DFT results

Crystal, Case, Functional, Remark, Energy change on adsorption of the intact molecule (negative if bound) [eV]
a-SiO2 slab with 4.1 surface OH per nm², "dimethylbis(methylcyclopentadienyl)hafnium adsorbed on a full inhibitor layer of acetic acid (bound by AcOH + OH* → C2H3O2* + H2O; 3.4 per nm²), supercell area of 1.45 nm²", HSE06-D3(BJ)//r2SCAN+rVV10, not checked against measurements; one patch of a glass that a learned potential made; the slab has a lower form, -0.95